Calculated properties

According to r2SCAN+rVV10//rev-vdW-DF2, dissociation of adsorbed WO₂F into WO₂* and F* on Si-terminated t-WSi₂(112) (tetragonal) (remark: this method puts whole depositions too far uphill; the surface itself rearranges) has a reaction energy at infinite separation of the adsorbed species of -0.55 eV.
According to r2SCAN+rVV10//rev-vdW-DF2, formation of adsorbed HI from ScI* and H*, leaving Sc*, on Al/Sc-terminated Al₃Sc(111) (remark: this method puts whole depositions too far uphill) has a reaction energy at infinite separation of the adsorbed species of 2.92 eV.
According to r2SCAN+rVV10, the reaction CCTBA → Co2(CO)6* + C6H10* (CCTBA = dicobalt hexacarbonyl tert-butylacetylene) on bare Ru(0001) (1.01 nm² cell) (remark: not checked against measurements; other bonds change too) has a reaction energy to the adsorbed products relative to the separated reactants (annealed surface) of -7.45 eV.
At the r2SCAN+rVV10//rev-vdW-DF2 level, MoOBr₂* → MoBr₂* + O* on the Si-terminated Mo₅Si₃(110) surface (remark: this method puts whole depositions too far uphill) shows a reaction energy at infinite separation of the adsorbed species of -0.80 eV.
At the optB88-vdW//rev-vdW-DF2 level, SiBr₃I* → SiBr₃* + I* on the Si-terminated TaSi₂(101̄2) surface (remark: not checked against measurements; the surface itself rearranges) shows a reaction energy at infinite separation of the adsorbed species of -1.54 eV.
According to RPBE//rev-vdW-DF2, the reaction cyclo[C(CH3)(SiH3)CHCHCHCH]* → (MeCp)* + SiH3* on Sc/Si-terminated ScSi(010) (axes c < a < b) (remark: not checked against measurements; the program warned about an electronic state) has a reaction energy at infinite separation of the adsorbed species of -1.37 eV.
At the optB88-vdW//rev-vdW-DF2 level, the decomposition of adsorbed Al(CH₃CH(CH₂)CH₃)3F to adsorbed Al(CH₃CH(CH₂)CH₃)2F and adsorbed CH₃CH(CH₂)CH₃ on RuAl(100) with Al termination (remark: this method puts whole depositions too far uphill) shows a reaction energy at infinite separation of the adsorbed species of -0.20 eV.
According to HSE06-D3(BJ)//r2SCAN+rVV10, the reaction O-GaEt2* + H2O → O-GaEt(OH)* + C2H6 (co-reactant's ligand exchange; following O-H* + GaEt3 → O-GaEt2* + C2H6; the grafted Ga is bonded to two O of the surface) on a-InGaZnO₄ with 6.9 OH/nm² (in-plane supercell area 1.16 nm²) (remark: not checked against measurements; one patch of a glass that a learned potential made) has an energy change on going from the separated reactants to the separated products of -0.80 eV, a reaction energy ΔE, separated reactants → separated products, at the most favorable site found of -1.00 eV, a reaction energy excluding product desorption (separated reactants to adsorbed products) of -1.08 eV and an energy of desorption of the gaseous product of 0.27 eV.
According to rev-vdW-DF2, the reaction CCCHO* → CCCO* + H* on Rh(211) (remark: not checked against measurements) has a reaction energy at infinite separation of the adsorbed species of -0.41 eV.
At the rev-vdW-DF2//r2SCAN+rVV10 level, the reaction Mo(CO)6 → Mo(CO)5* + CO at a full inhibitor layer of ethanethiol (bound by EtSH + OH* → C2H5S* + H2O; 4.5 per nm²) on a-Al₂O₃ (7.2 OH/nm²) (in-plane cell area 1.11 nm²) (remark: not checked against measurements; one patch of a glass that a learned potential made; the slab has a lower form) shows a ΔE, separated reactants → adsorbed products of 2.16 eV and a ΔE_r for non-interacting reactants going to non-interacting products of 2.07 eV.
According to optB88-vdW//rev-vdW-DF2, H loss from adsorbed CH₃CH to give CH₃C* and H* on β-Mo₂N(001) with Mo/N termination (remark: not checked against measurements) has a reaction energy at infinite separation of the adsorbed species of -0.57 eV.
At the optB88-vdW//rev-vdW-DF2 level, breakdown of BH₂OH already adsorbed on molybdenum (111) into BH₂* and OH* (remark: not checked against measurements) shows a reaction energy at infinite separation of the adsorbed species of -0.45 eV.
At the optB88-vdW//rev-vdW-DF2 level, the reaction AlH3I* + TaI4* → TaHI4* + AlH2I* on Al-terminated Al3Ta(110) (remark: this method puts whole depositions too far uphill) shows a reaction energy at infinite separation of the adsorbed species of -0.04 eV.
At the optB88-vdW//rev-vdW-DF2 level, the bond scission of adsorbed Ti(CH₃)Cl₃ that gives TiCl₃* and CH₃* on Si-terminated C54-type TiSi₂(111) (remark: this method puts whole depositions too far uphill) shows a reaction energy at infinite separation of the adsorbed species of -0.28 eV.
According to rev-vdW-DF2, SiH₂OCH₃* → SiHOCH₃* + H* on the Si-terminated NbSi₂(101̄2) surface (remark: not checked against measurements; the surface itself rearranges) has a reaction energy at infinite separation of the adsorbed species of -0.22 eV.
According to ωB97M-V//r2SCAN+rVV10, the reaction CH3S* + H* → MeSH at a full inhibitor layer of methanethiol (bound by MeSH + OH* → CH3S* + H2O; 3.3 per nm²) on amorphous HfO2 with 6.7 OH per nm² (1.19 nm² cell) (remark: r2SCAN+rVV10 missed its lab check on layers' densities and losses; one patch of a glass that a learned potential made) has a reaction energy to the adsorbed products of 0.90 eV, a ΔE_rxn (separated products) of 2.27 eV and an energy required to desorb the gaseous product of 1.37 eV.